Computed values

compound & system & functional & remark & Q$_{Bader}$ of W (ground state) [e] & net Bader charge of the core-ionized tungsten atom, core-hole charge included [e] \\
\hline
bare (110)-oriented tungsten surface & surface W atom (bonded to 10 W, and to 2 C of the adsorbate; 0.1 Å below the adsorbate-free surface's top heavy atom) beside intact adsorbed Mo(CO)6, coverage 0.88 per nm² & r²SCAN on r²SCAN+rVV10 geometries & at best metastable, as a reacted form is lower & 0.37 & -0.21 \\